| Crystal | Space group | Method | Cell volume per atom [Å³ per atom] |
|---|---|---|---|
| tetragonal BaYSe2F | P4/mmm | mBEEF | 27.5 |